Compound  Functional  Remark  0 K thermochemical threshold energy [eV]
F⁻ production by DEA to gas-phase GaFI2 with GaI2 as the neutral fragment  r²SCAN-D4//ωB97X-D3(BJ)  not checked against measurements  1.70
gas-phase dissociative ionization e⁻ + Zn(SiMe3) → Zn⁺ + SiMe3 + 2 e⁻  CCSD(T)//ωB97X-D3(BJ)  not checked against measurements  10.01
Ta⁻ formation from gaseous Ta(OH) by electron attachment with loss of neutral OH  ωB97M-V//ωB97X-D3(BJ)  not checked against measurements; an atom's spin-orbit lowering may be too small  4.90
NiO⁻ formation through loss of neutral OH in DEA to gaseous NiO(OH)  ωB97M-V//ωB97X-D3(BJ)  not checked against measurements; a ground state's spin is unsure  2.11